{"compound": "ordered Sr0.75Ca0.25O", "space_group": "Pm-3m, no. 221", "system": "temperature: 300", "method": "Boltzmann equation in PET-MAD, on a structure that the potential relaxed and DFT didn't", "mean width of the phonons, as a share of their frequency, at 300 K by the Boltzmann equation in a learned potential [%]": 24.13}
{"compound": "chalcopyrite SnCdAs2", "system": "temperature: 300", "method": "Boltzmann equation in PET-MAD, on a structure that the potential relaxed and DFT didn't", "mean width of the phonons, as a share of their frequency, at 300 K by the Boltzmann equation in a learned potential [%]": 1.46, "share of the lattice thermal conductivity that is tunnelling between modes at 300 K by the Boltzmann equation in a learned potential [%]": 1.31, "share of the heat-carrying phonons' scattering that is by four-phonon collisions at 300 K by the Boltzmann equation in a learned potential [%]": 16.5, "free path beyond which half of the heat is carried at 300 K by the Boltzmann equation in a learned potential [nm]": 293.3}
{"compound": "Mo2MgO4", "space_group": "Fd-3m, no. 227", "system": "temperature: 300", "method": "Boltzmann equation in PET-OMat, on a structure that the potential relaxed and DFT didn't", "mean width of the phonons, as a share of their frequency, at 300 K by the Boltzmann equation in a learned potential [%]": 0.50, "share of the lattice thermal conductivity that is tunnelling between modes at 300 K by the Boltzmann equation in a learned potential [%]": 1.00, "share of the heat-carrying phonons' scattering that is by four-phonon collisions at 300 K by the Boltzmann equation in a learned potential [%]": 3.0, "free path beyond which half of the heat is carried at 300 K by the Boltzmann equation in a learned potential [nm]": 287.0}
{"compound": "Gd4O4Se3", "space_group": "Amm2", "system": "temperature: 300", "method": "Boltzmann equation in PET-OMat, on a structure that the potential relaxed and DFT didn't", "mean width of the phonons, as a share of their frequency, at 300 K by the Boltzmann equation in a learned potential [%]": 1.70, "share of the lattice thermal conductivity that is tunnelling between modes at 300 K by the Boltzmann equation in a learned potential [%]": 5.00, "share of the heat-carrying phonons' scattering that is by four-phonon collisions at 300 K by the Boltzmann equation in a learned potential [%]": 6.0, "free path beyond which half of the heat is carried at 300 K by the Boltzmann equation in a learned potential [nm]": 15.9}
{"compound": "NpAgCsS3", "space_group": "Cmcm, no. 63", "system": "temperature: 300", "method": "Boltzmann equation in PET-OMat, on a structure that the potential relaxed and DFT didn't", "mean width of the phonons, as a share of their frequency, at 300 K by the Boltzmann equation in a learned potential [%]": 2.23, "share of the lattice thermal conductivity that is tunnelling between modes at 300 K by the Boltzmann equation in a learned potential [%]": 4.84, "share of the heat-carrying phonons' scattering that is by four-phonon collisions at 300 K by the Boltzmann equation in a learned potential [%]": 17.1, "free path beyond which half of the heat is carried at 300 K by the Boltzmann equation in a learned potential [nm]": 12.5}